the reaction Mo(C6H6)* + O* → Mo* + cyclo[CH(O)CHCHCHCHCH]* on Mo(321) | harmonic transition-state theory on RPBE//rev-vdW-DF2 (remark: an adsorbate's ring lies on the surface, and has nearly left its metal; the barrier may be far too high, as the path may not begin at the reactant's lowest pose; the path's real top is probably higher; only an estimate, as no saddle converged) | log10 of the forward rate constant in s⁻¹ (200 °C, per site at unit coverages): -14.0 | log10 of the forward rate constant in s⁻¹ (300 °C, per site at unit coverages): -9.1 | log10 of the forward rate constant in s⁻¹ (400 °C, per site at unit coverages): -5.8
SiClCH₂CHCH₂* dissociation to CH₂CHCH₂* and SiCl* on the mixed Ni/Si termination of NiSi(010) (b < a < c setting) | harmonic transition-state theory on r2SCAN+rVV10//rev-vdW-DF2 (remark: the same calculation in rev-vdW-DF2 missed its lab check on barriers) | log10 of the forward rate constant in s⁻¹ (200 °C): 2.1 | log10 of the forward rate constant in s⁻¹ (300 °C): 4.0 | log10 of the forward rate constant in s⁻¹ (400 °C): 5.4 | log10 of the backward rate constant in s⁻¹ (300 °C, per site at unit coverages): 2.7
reaction Ru(EtCp)(dmpd)* → Ru(cyclo[C(CH2CH3)CCHCHCH])(dmpd)* + H* on Ru(10-15) precovered with 5.9 O per nm², 1.69 nm² cell, dmpd: 2,4-dimethylpentadienyl | harmonic transition-state theory on rev-vdW-DF2 (remark: this method missed its lab check on clean surfaces' barriers; the layer rearranges into a higher form than its reference, and a lower one may exist; the search may have missed a lower arrangement of the layer; may be too fast, as any rise to the separated fragments isn't counted) | log10 of the forward rate constant in s⁻¹ (200 °C): 4.4 | log10 of the forward rate constant in s⁻¹ (300 °C): 5.9 | log10 of the forward rate constant in s⁻¹ (400 °C): 7.0 | log10 of the reaction probability per collision from the gas (300 °C, if the layer doesn't block it): 0.0
CH₃C(C)(CH₃)NH₂* → CH₃C(C)CH₃* + NH₂* on W(110) | harmonic transition-state theory on RPBE//rev-vdW-DF2 | log10 of the forward rate constant in s⁻¹ (200 °C): 4.4 | log10 of the forward rate constant in s⁻¹ (300 °C): 6.0 | log10 of the forward rate constant in s⁻¹ (400 °C): 7.2 | log10 of the backward rate constant in s⁻¹ (300 °C, per site at unit coverages): 0.0
elementary step OOH* + * → O₂* + H* on Pt(111) | harmonic transition-state theory on rev-vdW-DF2 (remark: this method missed its lab check on barriers) | log10 of the forward rate constant in s⁻¹ (200 °C): 8.5 | log10 of the forward rate constant in s⁻¹ (300 °C): 9.2 | log10 of the forward rate constant in s⁻¹ (400 °C): 9.6 | log10 of the backward rate constant in s⁻¹ (300 °C, per site at unit coverages): 8.3
hfac* + O* → CF₃C(O)CC(CF₃)O* + OH* step on Ir(100), hfac: hexafluoroacetylacetonate | harmonic transition-state theory on r2SCAN+rVV10//rev-vdW-DF2 (remark: the same calculation in rev-vdW-DF2 missed its lab check on barriers; the barrier may be too low, as DFT didn't follow the whole path) | log10 of the forward rate constant in s⁻¹ (200 °C, per site at unit coverages): 3.9 | log10 of the forward rate constant in s⁻¹ (300 °C, per site at unit coverages): 5.5 | log10 of the forward rate constant in s⁻¹ (400 °C, per site at unit coverages): 6.6 | log10 of the backward rate constant in s⁻¹ (300 °C, per site at unit coverages): 1.7
H transfer from adsorbed CH₃CH(CH₃)O to the Si/Ti-terminated C54-TiSi₂(131) surface (unit cell with a < b < c) to give CH₃C(CH₃)O* and H* | harmonic transition-state theory on r2SCAN+rVV10//rev-vdW-DF2 (remark: the same calculation in rev-vdW-DF2 missed its lab check on barriers) | log10 of the forward rate constant in s⁻¹ (200 °C): 2.7 | log10 of the forward rate constant in s⁻¹ (300 °C): 4.5 | log10 of the forward rate constant in s⁻¹ (400 °C): 5.8 | log10 of the backward rate constant in s⁻¹ (300 °C, per site at unit coverages): 8.4
reaction Rh(EtCp)(cod)* + H* → Rh(cod)* + EtCpH* on Rh(111) precovered with 10.2 H per nm², 1.57 nm² cell, EtCpH: 1-ethylcyclopentadiene, cod: 1,5-cyclooctadiene | harmonic transition-state theory on RPBE//rev-vdW-DF2 (remark: the barrier may be too high, as the path starts above the reactants' lowest state; the path may rise further; a lower path may have been missed; only an estimate, as no saddle converged; may be too fast, as any rise to the separated fragments isn't counted) | log10 of the forward rate constant in s⁻¹ (200 °C, per site at unit coverages): -1.7 | log10 of the forward rate constant in s⁻¹ (300 °C, per site at unit coverages): 0.9 | log10 of the forward rate constant in s⁻¹ (400 °C, per site at unit coverages): 2.6
decomposition of adsorbed CH₂C(C)CH to adsorbed CH₂CC and adsorbed CH on Al/Ru-terminated RuAl(110) | harmonic transition-state theory on RPBE//rev-vdW-DF2 | log10 of the forward rate constant in s⁻¹ (200 °C): 8.6 | log10 of the forward rate constant in s⁻¹ (300 °C): 9.5 | log10 of the forward rate constant in s⁻¹ (400 °C): 10.0 | log10 of the backward rate constant in s⁻¹ (300 °C, per site at unit coverages): 3.5
reaction AlH2(Cp)* → AlH(Cp)* + H* on Al-terminated D023-ZrAl3(110) | harmonic transition-state theory on optB88-vdW//rev-vdW-DF2 (remark: the same calculation in rev-vdW-DF2 missed its lab check on barriers) | log10 of the forward rate constant in s⁻¹ (200 °C): 9.8 | log10 of the forward rate constant in s⁻¹ (300 °C): 10.5 | log10 of the forward rate constant in s⁻¹ (400 °C): 11.0 | log10 of the backward rate constant in s⁻¹ (300 °C, per site at unit coverages): 11.9 | log10 of the reaction probability per collision from the gas (300 °C): 0.0
the reaction WCl6* + Si* → WCl5* + SiCl* on Si-terminated tetragonal WSi2(112) precovered with 14.5 Si per nm², 1.24 nm² cell | harmonic transition-state theory on RPBE//rev-vdW-DF2 (remark: the layer rearranges into a lower form than its reference; an adsorbed state may be short-lived; the surface itself rearranges; the search may have missed a lower arrangement of the layer) | log10 of the forward rate constant in s⁻¹ (200 °C, per site at unit coverages): 1.2 | log10 of the forward rate constant in s⁻¹ (300 °C, per site at unit coverages): 3.3 | log10 of the forward rate constant in s⁻¹ (400 °C, per site at unit coverages): 4.7
SiH₂(CH₃)₂* → SiH₂CH₃* + CH₃* on Ni(111) | harmonic transition-state theory on RPBE//rev-vdW-DF2 (remark: the path may rise further; it probably has a faster way to split; only an estimate, as no saddle converged; further bonds break past the saddle; the reactant is unbound in this method, so this means little) | log10 of the forward rate constant in s⁻¹ (200 °C): 10.4 | log10 of the forward rate constant in s⁻¹ (300 °C): 10.7 | log10 of the forward rate constant in s⁻¹ (400 °C): 10.8